Relaxed structures from a DFT study of Ti on C's site at the 30° Shockley partial in C (Fd-3m)

They can include metastable forms and reference structures, such as a clean host or a free molecule. Learned potentials proposed many of the starting structures, and made any amorphous part.

The defect in the dipole's cell (C575Ti), relaxed in r2SCAN:
576
Lattice="13.4648 -12.3769 0.6472 12.7765 12.3769 -0.4994 0 0 10.0687" pbc="T T T"
C 7.864 5.92 -0.177
C 10.814 3.853 -0.057
C 16.617 4.381 -0.077
C 12.257 5.908 -0.054
C 16.604 5.912 -0.087
C 9.332 6.43 -0.11
C 18.044 6.432 -0.129
C 9.344 7.982 -0.091
C 9.401 1.789 -0.023
C 13.776 1.802 0.011
C 10.849 2.313 -0.017
C 15.211 2.321 -0.013
C 15.179 3.86 -0.045
C 12.268 4.368 -0.045
C 13.71 6.42 -0.05
C 13.718 7.958 -0.035
C 10.818 8.484 -0.042
C 15.168 8.468 -0.044
C 10.855 10.026 0.008
C 15.191 10.006 -0.008
C 12.328 10.539 0.031
C 8.113 -0.286 0.134
C 12.399 -0.256 0.085
C 9.504 0.248 0.077
C 8.136 -1.847 0.207
C 18.387 -4.358 0.308
C 6.727 -3.938 0.313
C 6.729 -2.452 0.304
C 5.273 -4.428 0.374
C 19.86 -3.828 0.378
C 19.857 -2.252 0.361
C 3.849 -1.861 0.467
C 21.377 -1.772 0.605
C 3.884 -0.284 0.559
C 2.503 0.246 0.622
C 2.631 1.812 0.74
C 25.877 -0.274 0.76
C 24.458 0.259 0.798
C 4.132 2.315 0.803
C 21.503 -0.221 0.87
C 4.166 3.862 0.862
C 21.664 2.386 0.992
C 21.677 3.91 1.007
C 5.65 4.359 0.976
C 7.13 6.446 1.043
C 20.228 1.903 1.113
C 8.609 3.845 1.139
C 18.782 4.411 1.109
C 18.771 5.931 1.104
C 6.023 -0.435 1.202
C 7.183 1.747 1.155
C 15.949 1.812 1.247
C 8.638 2.299 1.188
C 17.375 2.34 1.2
C 13.003 3.855 1.224
C 17.349 3.877 1.169
C 10.072 4.366 1.179
C 14.449 4.37 1.214
C 10.065 5.913 1.168
C 14.436 5.907 1.205
C 11.527 6.423 1.199
C 15.881 6.421 1.185
C 11.538 7.966 1.217
C 15.886 7.952 1.194
C 13 8.476 1.234
C 14.58 -0.253 1.331
C 18.893 -0.207 1.312
C 11.658 0.257 1.333
C 16.011 0.269 1.304
C 11.594 1.798 1.266
C 13.037 2.315 1.258
C 13.034 10.017 1.276
C 14.492 10.531 1.278
C 11.747 -10.549 1.382
C 13.206 -10.038 1.383
C 13.238 -8.49 1.427
C 14.704 -7.975 1.446
C 11.801 -5.912 1.435
C 11.786 -4.364 1.446
C 13.236 -3.853 1.439
C 13.202 -2.312 1.407
C 10.281 -1.798 1.414
C 14.646 -1.795 1.398
C 10.223 -0.261 1.358
C 7.344 0.206 1.352
C 10.345 -7.962 1.468
C 10.343 -6.427 1.476
C 14.719 -6.428 1.464
C 16.188 -5.917 1.494
C 16.175 -4.367 1.485
C 8.876 -3.875 1.495
C 17.638 -3.846 1.525
C 8.855 -2.337 1.463
C 17.604 -2.298 1.477
C 19.059 -1.749 1.509
C 20.213 0.431 1.462
C 19.131 -6.45 1.616
C 7.438 -5.935 1.556
C 7.441 -4.413 1.555
C 6.005 -1.907 1.55
C 20.602 -4.364 1.686
C 4.553 -3.917 1.657
C 4.569 -2.393 1.672
C 22.082 -3.87 1.799
C 4.736 0.213 1.794
C 22.112 -2.325 1.859
C 23.612 -1.826 1.92
C 1.784 -0.281 1.861
C 0.366 0.241 1.892
C 23.736 -0.264 2.038
C 22.354 0.271 2.103
C 4.866 1.764 2.059
C 22.385 1.849 2.194
C 6.387 2.249 2.304
C 6.389 3.824 2.286
C 20.95 4.423 2.289
C 7.862 5.92 2.341
C 19.501 2.449 2.361
C 19.498 3.935 2.352
C 7.861 4.356 2.357
C 16.621 4.381 2.44
C 16.608 5.913 2.43
C 9.331 6.431 2.408
C 18.051 6.431 2.388
C 9.342 7.983 2.427
C 18.123 0.289 2.53
C 9.393 1.785 2.497
C 13.779 1.802 2.527
C 18.095 1.849 2.458
C 10.846 2.31 2.501
C 15.215 2.321 2.504
C 10.812 3.852 2.461
C 15.182 3.86 2.472
C 12.267 4.367 2.473
C 12.257 5.908 2.463
C 13.711 6.42 2.467
C 13.72 7.96 2.482
C 10.816 8.484 2.477
C 15.173 8.47 2.473
C 10.852 10.026 2.527
C 15.204 10.01 2.507
C 13.918 -10.579 2.617
C 12.406 -0.255 2.6
C 16.732 -0.24 2.588
C 9.466 0.246 2.607
C 13.84 0.261 2.58
C 12.324 10.538 2.552
C 11.045 -10.025 2.668
C 15.389 -10.044 2.651
C 11.065 -8.482 2.704
C 15.429 -8.496 2.703
C 12.516 -7.977 2.693
C 12.517 -6.418 2.679
C 9.588 -5.918 2.738
C 13.992 -5.906 2.715
C 9.604 -4.377 2.738
C 13.977 -4.366 2.707
C 15.434 -3.851 2.719
C 11.043 -3.825 2.693
C 11.017 -2.302 2.667
C 15.394 -2.31 2.681
C 8.115 -1.83 2.728
C 12.461 -1.796 2.652
C 16.841 -1.784 2.688
C 8.022 -0.297 2.662
C 16.909 -7.99 2.752
C 8.16 -6.436 2.785
C 16.943 -6.434 2.762
C 18.402 -5.923 2.833
C 18.393 -4.358 2.822
C 6.71 -3.897 2.833
C 6.697 -2.351 2.824
C 5.272 -4.42 2.892
C 19.864 -3.831 2.893
C 19.866 -2.264 2.874
C 3.884 -1.861 2.982
C 21.397 -1.783 3.109
C 3.989 -0.304 3.064
C 2.55 0.24 3.122
C 20.269 0.427 3.172
C 25.867 -0.275 3.288
C 21.579 -0.231 3.319
C 24.444 0.252 3.324
C 2.643 1.805 3.252
C 4.137 2.307 3.316
C 4.171 3.859 3.377
C 20.253 1.899 3.536
C 21.672 2.389 3.489
C 21.681 3.911 3.518
C 5.651 4.357 3.493
C 18.785 4.412 3.636
C 18.776 5.932 3.631
C 7.128 6.446 3.562
C 7.161 1.739 3.682
C 8.632 2.292 3.707
C 17.375 2.342 3.723
C 8.605 3.841 3.657
C 13.004 3.854 3.741
C 17.349 3.878 3.692
C 10.07 4.364 3.696
C 14.449 4.369 3.731
C 10.064 5.912 3.685
C 14.436 5.906 3.721
C 11.527 6.422 3.716
C 15.881 6.419 3.702
C 15.885 7.95 3.713
C 11.539 7.965 3.734
C 11.678 -5.821 3.774
C 18.971 -0.204 3.762
C 11.662 0.255 3.842
C 16.006 0.27 3.831
C 11.596 1.797 3.782
C 15.949 1.813 3.77
C 13.038 2.315 3.774
C 13.001 8.475 3.751
C 13.036 10.016 3.792
C 14.495 10.531 3.792
C 11.74 -10.565 3.898
C 13.219 -10.074 3.878
C 13.245 -8.549 3.926
C 11.768 -4.34 3.937
C 13.203 -2.311 3.924
C 10.285 -1.806 3.928
C 14.649 -1.791 3.917
C 10.232 -0.264 3.868
C 14.578 -0.251 3.856
C 7.269 0.204 3.936
C 10.346 -7.966 3.979
C 14.714 -7.982 3.964
C 10.319 -6.418 3.97
C 14.779 -6.417 3.967
C 16.229 -5.916 3.989
C 16.191 -4.356 3.997
C 8.879 -3.877 4.006
C 13.242 -3.85 3.952
C 17.649 -3.838 4.039
C 8.858 -2.339 3.976
C 17.616 -2.287 3.992
C 19.084 -1.74 4.016
C 19.13 -6.451 4.134
C 7.446 -5.935 4.068
C 7.444 -4.415 4.063
C 20.6 -4.363 4.205
C 4.549 -3.92 4.179
C 4.56 -2.401 4.208
C 5.98 -1.905 4.161
C 22.078 -3.868 4.32
C 22.106 -2.319 4.382
C 23.6 -1.823 4.444
C 1.795 -0.281 4.369
C 0.375 0.243 4.406
C 4.657 0.218 4.378
C 5.968 -0.433 4.525
C 23.687 -0.262 4.574
C 22.241 0.282 4.633
C 4.844 1.773 4.588
C 22.338 1.828 4.715
C 6.379 2.26 4.825
C 6.385 3.827 4.805
C 20.959 4.416 4.808
C 19.536 2.35 4.875
C 19.52 3.895 4.866
C 7.861 4.356 4.875
C 7.862 5.919 4.858
C 16.607 5.912 4.947
C 9.331 6.43 4.925
C 18.049 6.432 4.905
C 9.343 7.981 4.944
C 18.218 0.302 5.037
C 9.402 1.786 5.011
C 13.777 1.802 5.045
C 18.12 1.833 4.971
C 10.849 2.312 5.017
C 15.212 2.321 5.022
C 10.814 3.853 4.977
C 15.18 3.86 4.989
C 12.268 4.367 4.99
C 16.619 4.382 4.957
C 12.257 5.908 4.981
C 13.71 6.419 4.985
C 13.718 7.958 5
C 10.817 8.484 4.993
C 15.168 8.467 4.99
C 10.855 10.025 5.043
C 15.192 10.005 5.027
C 13.922 -10.573 5.142
C 12.399 -0.259 5.119
C 16.777 -0.235 5.092
C 9.506 0.243 5.111
C 13.833 0.259 5.099
C 12.328 10.538 5.067
C 11.003 -10.064 5.19
C 15.393 -10.047 5.169
C 11.042 -8.54 5.22
C 15.434 -8.499 5.219
C 12.506 -8.273 5.191
C 14.286 -5.807 5.237
C 14.025 -4.333 5.228
C 11.043 -3.853 5.229
C 15.461 -3.811 5.238
C 11.018 -2.316 5.196
C 15.414 -2.288 5.198
C 8.138 -1.849 5.241
C 12.459 -1.802 5.172
C 16.858 -1.77 5.202
C 8.114 -0.289 5.168
C 16.911 -7.992 5.271
C 8.172 -6.434 5.312
Ti 12.569 -6.442 5.278
C 16.938 -6.437 5.291
C 9.613 -5.91 5.273
C 9.606 -4.379 5.261
C 18.39 -4.357 5.343
C 6.731 -3.94 5.346
C 6.731 -2.453 5.338
C 18.398 -5.924 5.358
C 5.276 -4.429 5.408
C 19.86 -3.828 5.413
C 19.858 -2.252 5.396
C 3.849 -1.862 5.502
C 21.376 -1.775 5.641
C 3.884 -0.284 5.595
C 2.503 0.245 5.659
C 25.877 -0.275 5.798
C 24.456 0.252 5.835
C 2.631 1.809 5.777
C 4.132 2.314 5.84
C 21.5 -0.226 5.906
C 4.167 3.862 5.899
C 21.661 2.382 6.028
C 21.676 3.909 6.044
C 5.65 4.358 6.013
C 18.785 4.412 6.144
C 18.775 5.932 6.141
C 7.128 6.446 6.08
C 6.024 -0.436 6.236
C 7.183 1.747 6.189
C 20.227 1.903 6.15
C 8.639 2.297 6.222
C 17.377 2.341 6.235
C 8.609 3.844 6.174
C 17.35 3.878 6.204
C 10.072 4.366 6.213
C 14.449 4.37 6.248
C 10.064 5.913 6.202
C 14.436 5.906 6.239
C 11.527 6.423 6.234
C 15.882 6.421 6.219
C 15.887 7.952 6.229
C 18.894 -0.206 6.348
C 16.013 0.271 6.339
C 11.594 1.797 6.301
C 15.95 1.813 6.282
C 13.037 2.314 6.292
C 13.003 3.854 6.258
C 11.538 7.966 6.252
C 13 8.476 6.269
C 13.034 10.017 6.312
C 14.492 10.531 6.313
C 11.742 -10.563 6.422
C 13.217 -10.069 6.44
C 13.203 -2.311 6.444
C 14.65 -1.791 6.434
C 10.225 -0.265 6.395
C 14.581 -0.251 6.367
C 7.345 0.205 6.386
C 11.658 0.255 6.368
C 13.244 -8.54 6.469
C 10.343 -7.965 6.512
C 14.715 -7.98 6.475
C 14.781 -6.414 6.512
C 16.19 -4.358 6.527
C 11.76 -4.333 6.526
C 8.877 -3.875 6.534
C 13.241 -3.851 6.484
C 8.856 -2.339 6.5
C 17.609 -2.293 6.514
C 10.283 -1.805 6.456
C 19.062 -1.747 6.545
C 20.213 0.431 6.499
C 10.302 -6.413 6.558
C 7.445 -5.934 6.598
C 16.229 -5.917 6.557
C 7.443 -4.414 6.592
C 17.645 -3.841 6.563
C 6.006 -1.908 6.584
C 19.13 -6.451 6.656
C 11.644 -5.805 6.729
C 20.601 -4.364 6.722
C 4.553 -3.917 6.691
C 4.57 -2.394 6.706
C 22.081 -3.871 6.835
C 4.736 0.212 6.829
C 22.112 -2.326 6.895
C 1.784 -0.28 6.899
C 0.366 0.242 6.94
C 23.611 -1.826 6.957
C 23.735 -0.264 7.075
C 22.354 0.272 7.138
C 4.866 1.764 7.094
C 22.385 1.85 7.231
C 6.387 2.248 7.339
C 6.388 3.824 7.321
C 20.949 4.423 7.33
C 19.501 2.449 7.397
C 19.497 3.935 7.389
C 7.861 4.356 7.392
C 7.862 5.919 7.376
C 9.331 6.43 7.443
C 18.05 6.432 7.424
C 9.393 1.785 7.531
C 18.095 1.849 7.494
C 10.846 2.31 7.536
C 15.215 2.321 7.539
C 10.812 3.852 7.495
C 15.182 3.86 7.506
C 12.267 4.367 7.507
C 16.621 4.381 7.474
C 12.257 5.908 7.497
C 16.608 5.913 7.465
C 13.711 6.42 7.501
C 9.342 7.983 7.462
C 13.72 7.96 7.516
C 10.816 8.485 7.512
C 15.173 8.47 7.507
C 15.204 10.011 7.542
C 12.406 -0.255 7.636
C 16.732 -0.239 7.624
C 9.466 0.246 7.642
C 13.84 0.262 7.615
C 18.123 0.289 7.566
C 13.779 1.803 7.562
C 10.851 10.027 7.563
C 12.323 10.539 7.588
C 13.918 -10.577 7.675
C 11.044 -10.024 7.707
C 15.389 -10.043 7.691
C 11.064 -8.481 7.745
C 15.428 -8.495 7.739
C 12.511 -7.972 7.733
C 13.976 -4.364 7.748
C 11.015 -2.298 7.727
C 15.394 -2.309 7.718
C 12.46 -1.795 7.692
C 16.841 -1.784 7.724
C 8.022 -0.297 7.696
C 16.908 -7.99 7.792
C 8.155 -6.434 7.845
C 12.509 -6.411 7.793
C 16.941 -6.434 7.82
C 9.578 -5.916 7.812
C 13.989 -5.902 7.755
C 9.6 -4.374 7.787
C 15.434 -3.851 7.759
C 11.039 -3.818 7.768
C 8.114 -1.83 7.764
C 18.401 -5.924 7.883
C 5.272 -4.42 7.927
C 18.393 -4.358 7.862
C 6.71 -3.897 7.869
C 19.864 -3.831 7.93
C 6.697 -2.351 7.859
C 19.866 -2.263 7.91
C 3.883 -1.861 8.016
C 21.398 -1.782 8.146
C 3.989 -0.304 8.099
C 2.551 0.241 8.158
C 20.27 0.427 8.209
C 25.866 -0.273 8.327
C 2.642 1.807 8.288
C 21.582 -0.227 8.356
C 24.446 0.26 8.362
C 4.137 2.307 8.352
C 4.168 3.859 8.413
C 21.674 2.393 8.526
C 5.65 4.357 8.529
C 20.254 1.9 8.573
C 21.68 3.913 8.556
C 7.129 6.446 8.599
C 7.161 1.74 8.716
C 8.632 2.292 8.741
C 8.605 3.842 8.691
C 17.348 3.877 8.727
C 10.071 4.364 8.73
C 18.782 4.412 8.672
C 10.064 5.912 8.719
C 18.77 5.932 8.669
C 15.88 6.42 8.736
C 15.884 7.95 8.747
C 18.97 -0.206 8.798
C 11.595 1.799 8.816
C 15.948 1.812 8.804
C 13.038 2.315 8.808
C 17.374 2.34 8.758
C 13.004 3.855 8.775
C 14.449 4.37 8.765
C 14.435 5.906 8.755
C 11.528 6.422 8.75
C 11.539 7.965 8.768
C 13.002 8.475 8.785
C 13.036 10.016 8.826
C 14.494 10.533 8.826
C 11.743 -10.548 8.94
C 13.204 -10.036 8.941
C 10.23 -0.259 8.906
C 14.576 -0.253 8.892
C 11.661 0.258 8.878
C 16.004 0.268 8.866
C 13.237 -8.488 8.979
C 10.345 -7.959 9.024
C 14.702 -7.973 8.996
C 10.34 -6.425 9.043
C 14.717 -6.426 9.017
C 11.799 -5.909 9.046
C 16.188 -5.915 9.05
C 11.784 -4.361 9.014
C 16.176 -4.365 9.039
C 8.876 -3.874 9.047
C 13.235 -3.851 8.997
C 8.856 -2.336 9.014
C 13.201 -2.311 8.962
C 17.611 -2.292 9.028
C 10.282 -1.796 8.971
C 14.645 -1.795 8.953
C 7.268 0.205 8.971
C 7.436 -5.935 9.111
C 7.44 -4.413 9.101
C 17.642 -3.843 9.078
C 19.082 -1.742 9.052
C 19.13 -6.451 9.173
C 20.6 -4.362 9.241
C 4.548 -3.92 9.214
C 4.559 -2.401 9.242
C 5.979 -1.904 9.195
C 22.079 -3.867 9.355
C 22.107 -2.316 9.416
C 1.794 -0.277 9.403
C 4.657 0.218 9.412
C 0.373 0.251 9.44
C 23.601 -1.82 9.479
C 5.968 -0.432 9.559
C 23.69 -0.256 9.609
C 4.845 1.774 9.622
C 22.251 0.294 9.668
C 22.352 1.851 9.75
C 6.386 3.827 9.839
C 20.955 4.415 9.843
C 6.38 2.26 9.859
C 19.535 2.349 9.909
C 19.517 3.894 9.901
C 7.861 4.357 9.909
C 18.118 1.83 10.006
C 16.77 -0.243 10.127
C 13.832 0.26 10.133
C 18.214 0.297 10.072
C 13.915 -10.556 10.178
C 11.033 -10.024 10.224
C 15.389 -10.04 10.203
C 12.517 -7.971 10.25
C 11.018 -2.312 10.231
C 15.395 -2.309 10.233
C 12.458 -1.798 10.207
C 16.847 -1.784 10.237
C 11.061 -8.481 10.26
C 15.426 -8.494 10.254
C 16.903 -7.99 10.305
C 8.168 -6.435 10.348
C 12.524 -6.424 10.269
C 16.919 -6.435 10.324
C 9.615 -5.917 10.307
C 13.985 -5.911 10.27
C 9.608 -4.38 10.296
C 13.975 -4.368 10.262
C 11.05 -3.853 10.265
C 15.432 -3.853 10.273
C 18.391 -5.923 10.392
